We ran PBE on GaAl2PAs2 (Imm2, No. 44) and found that its hole mass (harmonic mean over directions) is 0.220 m_e.
When chromatite (CaCrO4) is calculated with PBE (remark: doubtful), the hole mass (harmonic mean over directions) is 4.973 m_e.